DFT results

Q: What does r2SCAN+rVV10 give for RbCmPo2 in R-3m?
A: The electron occupation of the 6p subshell per polonium atom is 4.7 and the Po 6p-band center vs. VBM (occupied states) is -1.60 eV.

Q: What does r2SCAN+rVV10 give for monoclinic CsHoGeSe3 in P21/m?
A: The average volume per atom is 31.9 A^3/atom.

Task: estimate the r²SCAN result for orthorhombic Sr2YCu2AlO7 in Ima2.
Answer: average volume per atom 12.7 A^3/atom

Task: estimate the HSE06 result for tetragonal HfZrO4 in P-4m2.
Answer: calculated minimum vertical gap between the valence and conduction bands 6.04 eV, calculated fundamental gap including spin–orbit effects 5.96 eV and calculated direct band gap with SOC 6.04 eV

Task: estimate the r2SCAN shifted to the HSE06 gap with spin–orbit coupling result for monoclinic YbSiN2 in P21/c.
Answer: RI at 589 nm (14° from the c axis) 2.70, refractive index at 589 nm for light polarized along b 2.70 and refractive index for 589 nm light polarised at an angle of 35° to the a-axis 2.81

Q: What does r²SCAN give for tetragonal Hf4GaP in P4/mcc?
A: The density of electronic states at εF is 0.36 per eV per atom.

Q: What does r2SCAN+rVV10 give for orthorhombic BaThBr6 in Pmma?
A: The electron effective mass along a is 12 mₑ, the electron effective mass along c is 13 mₑ and the b-axis electron effective mass is 18 mₑ.

Q: What does r²SCAN give for tetragonal Sc5RhZn4 in P4/mmm?
A: The lightness in the CIE L*a*b* color space is 74, the color coordinate a* is 1, the CIELAB b* (+ yellow, − blue) is 3 and the CIE 1976 a,b chroma is 3.

Q: What does r²SCAN give for monoclinic RbPdF4 in C2/c?
A: The mean Pd spin moment together with the spin it induces in its surroundings is 1 μ_B.

Task: estimate the r2SCAN+U result for orthorhombic Sr2CoO4 in Cmce.
Answer: b-axis electron effective mass 3.5 mₑ and electron effective mass along c 3.5 mₑ

Task: estimate the r²SCAN result for monoclinic Sr2AgAl3 in Cm.
Answer: ΔHf -0.28 eV/atom

Q: What does r2SCAN+rVV10 shifted to the HSE06 gap give for monoclinic SrP4 in P21/c?
A: The calculated absorption onset relative to the band gap is 0.74 eV, the direct optical absorption onset E_onset at 10 μm⁻¹ is 2.37 eV, the linear absorption coefficient (direct transitions, 589 nm) is 6.8 per μm and the theoretical maximum power conversion efficiency of a 0.5 μm thick solar cell from direct absorption is 13.8 %.

Q: What does r²SCAN give for tetragonal Fe6GaSi in P4/mmm?
A: The average volume per atom is 11.7 A^3/atom.

Task: estimate the r²SCAN result for monoclinic Y4SiAsSe2 in P2/m.
Answer: reflectivity at 450 nm 30 %, reflectivity at 550 nm 31 %, reflectivity at 633 nm 32 % and reflectivity at 650 nm 33 %

Q: What does r²SCAN give for orthorhombic Y2AuS in Cmcm?
A: The optical absorption per unit volume of a small spherical particle in water between 400 and 700 nm is 35 μm²/μm³ and the optical absorption per unit volume of a small spherical particle in water between 700 and 1350 nm is 7.6 μm²/μm³.

Q: What does HSE06 give for Sr2AlSbTe5 in Cmc21?
A: The calculated Eg is 1.48 eV.